At the ωB97M-V/SMD//B3LYP-D4 with no outer waters level, the dication [Ga(C₆H₁₂NO₄)(H₂O)₂]²⁺ in water (octahedral, singlet, ligand bound by 2 alcohol OH, 1 amine N and 1 carboxyl O, protonated at coordinated alcohol O ×2; ligand, in any protonation state: bicinate) shows an IAO partial charge of Ga of 1.31 e, an intrinsic atomic orbital charge on the bicinate ligand of 0.17 e, an average IAO charge per water ligand of 0.26 e and a most positive H atomic charge (IAO) of 0.460 e.